First-principles data

Formula; Symmetry; Method; Result
Nb4HgC2As; P-6m2; GGA-PBEsol; ΔEf -0.61 eV/atom
monoclinic Eu₂CN₂Cl₂; C2/m; GGA-PBEsol; "VRH shear modulus G 19.01 GPa; aggregate Young's modulus Y (VRH) 50.54 GPa; maximum spin magnetic moment on a single atom 6.645 Bohr magnetons; Poisson's ratio (Voigt–Reuss–Hill average) 0.330; isotropic aggregate VP 3.841 km/s; polycrystalline shear wave velocity 1.937 km/s"